DFT results

Calculations on an antimony-vacancy complex (SbGe–VGe) in diamond-cubic Ge (at the measured lattice, charge -1, spin 1, about C3v symmetry, nucleus: Sb with 3 Ge at 2.66 Å, part of the defect, 3.36 Å from the atom with the most spin) with PBEsol on HSE06 geometries (remark: the ground state is unsure; probably depends on the cell's size; the isotropic part lacks core polarization; in a test radical the isotropic part was over 25% off the all-electron value) yield an isotropic ¹²¹Sb hyperfine coupling constant of -21.5 MHz and an anisotropic ¹²¹Sb hyperfine constant b (A∥ = a + 2b) of 0.18 MHz. With DD-PBE0 on HSE06 geometries, we obtain for substitutional sulfur complexed with substitutional antimony (SSi–SbSi) in diamond cubic Si (Fd-3m) (charge 0, spin 1/2, about C3v symmetry, nucleus: Sb with 3 Si at 2.54 Å, part of the defect, 3.87 Å from the atom with the most spin) (remark: the cell is far too small for this state; rough, as it's sensitive to the k-mesh; the isotropic part lacks core polarization) an isotropic ¹²¹Sb hyperfine coupling constant of 287 MHz and an anisotropic ¹²¹Sb hyperfine constant b (A∥ = a + 2b) of 1.06 MHz.